formula & space group & system & functional & calculated density [g/cm3] & (V − V$_{perfect}$)/V$_{perfect}$ at equal number of lattice sites (uncertainty ≥ 0.5 pp) [%] \\
\hline
tantalum(IV) carbide & #225 & O randomly substituted for C, 12% of C sites, equivalent to 5.8 per 100 total lattice sites & PBEsol & 14.6 & 0.6 \\